Computed values

Crystal  Symmetry  System  lab value  Method  Remark  Result
Al2InGaNSb3  No. 38  -  -  HISS+SOC  -  computed smallest direct gap 0.865 eV; hole mass (harmonic mean over directions) 0.441 m_e
Au2CdSiS4  No. 31  same cell size and shape as Au2ZnSiS4  -  r²SCAN  -  computed smallest direct gap 2.021 eV
MgCd3Zn3Se7  No. 160  -  -  revM11  doubtful: the k-mesh, or the interpolation on it, may be too coarse  computed smallest direct gap 10.24 eV
AlB2N3  No. 156  P = 4.5 GPa  -  HSE06  -  computed smallest direct gap 5.795 eV
Li2SrCaBi2  P-3m1  on the lattice of Li2SrCaSb2  -  GW (G0W0@PBEsol)  -  computed smallest direct gap 1.515 eV
ScSnSbTe4  No. 160  -2% [0001] uniaxial strain  -  HSE06  -  computed smallest direct gap 0.625 eV
B2Al2NP3  No. 5  -  -  HSE06  -  computed smallest direct gap 0.865 eV; hole mass (harmonic mean over directions) 0.324 m_e
chalcopyrite copper gallium sulfide  -  -  band gap 2.5 eV (chalcopyrite, 298 K, direct)  GW (G0W0@HSE06)  -  computed smallest direct gap 2.117 eV
V4Co4SiGe3  No. 215  -  -  GW (G0W0@PBEsol)  -  computed smallest direct gap 1.318 eV
Cu2CdSiTe4  No. 121  same cell size and shape as Cu2ZnSiTe4  -  PBEsol+SOC  -  computed smallest direct gap 0.314 eV
Cs3Au2I  Immm  on the lattice of Cs3Au2Br  -  HSE06  -  computed smallest direct gap 3.300 eV
SrZn2F6  No. 162  [1-100] axis strained by +2%, remaining dimensions unchanged  -  MN15-L  -  computed smallest direct gap 4.755 eV
yttrium orthoaluminate  No. 167  -  -  HSE06  -  computed smallest direct gap 6.856 eV
NS2O  No. 2  P = 2 GPa  -  DD-r2SCANH  -  computed smallest direct gap 3.998 eV
KTlPb2Cl6  No. 146  +1% isotropic strain within the (10-10) plane  -  DD-RSH-CAM  -  computed smallest direct gap 4.939 eV
ScIn2AlN4  No. 65  -  -  LDA  -  computed smallest direct gap 1.247 eV
CuAgGeS2Te  No. 8  +3% isotropic strain within the (010) plane  -  r2SCANh  -  computed smallest direct gap 1.058 eV; energy relative to the unstrained cell 14.15 meV/atom; mean in-plane stress, positive in tension 3.162 GPa
zirconium trisulfide  No. 11  (001) biaxial strain, ε∥ = -3.6%, ε⊥ = 0  unstrained ZrS3 (ZrSe3 type, P21/m): smallest direct gap 2.57 eV (single crystal, E perpendicular to b, optical absorption)  LDA  -  computed smallest direct gap 0.602 eV
GaSiS  No. 166  -  -  ωB97X  -  computed smallest direct gap 6.338 eV
TiS2  P63mc  -  -  HSE06+D3(BJ)  -  computed smallest direct gap 1.052 eV
In3AlSb4  No. 6  -  -  HSE06  -  computed smallest direct gap 0.717 eV
AlP  P42/mnm  -  AlP (zincblende, F-43m): smallest direct gap 3.63 eV (4 K, optical)  evGW@r2SCAN  -  computed smallest direct gap 2.887 eV
RbLaSnBr6  No. 149  +2% isotropic strain within the (11-20) plane  -  PBEsol  -  computed smallest direct gap 3.127 eV
Ba2HfZrO6  No. 225  -3% isotropic strain within the (001) plane  -  BEEF-vdW  -  computed smallest direct gap 3.423 eV